Si vacancy on Ni/Si-terminated fluorite NiSi2(331), ideal bulk truncation, energetically most favorable termination / r2SCAN + transition-state theory with r2SCAN vibrations (remark: this method missed its lab check on pure metals' adatoms; which defect holds an off-stoichiometry is unsure; this ideal face wouldn't be stable in equilibrium) / log10(δD_s / cm³ s⁻¹) at 100 °C along [1̄10], stoichiometric crystal: -38.9 / log10(δD_s / cm³ s⁻¹) at 300 °C along [1̄10], stoichiometric crystal: -28.3 / log10(δD_s / cm³ s⁻¹) at 400 °C along [1̄10], stoichiometric crystal: -25.3